Crystal & System & Theory & Kinetic energy of MgF along the surface normal at t = 6.96 fs [eV] & Kinetic energy of MgF along the surface normal at t = 14.26 fs [eV] & Kinetic energy of MgF along the surface normal at t = 20.67 fs [eV] & Kinetic energy of MgF along the surface normal at t = 28.68 fs [eV] & Kinetic energy of MgF along the surface normal at t = 38.25 fs [eV] & Kinetic energy of MgF along the surface normal at t = 49.17 fs [eV] \\
\hline
initially bare MgO(100), then modified (O replaced by 2 F: 11.4 per nm²) & recoil ejection of MgF from the surface, kick along the outward normal to the group MgF as a whole with ligands that it shared with its neighbours, which has 4 Mg-F and 1 F-Mg bonds to the surface and whose Mg lies 0.45 Å below the highest atom, 1.41 nm² cell at 0 K, one trajectory after a recoil of 13.8 eV & r2SCAN molecular dynamics & 12.88 & 11.18 & 9.55 & 7.70 & 5.98 & 4.53 \\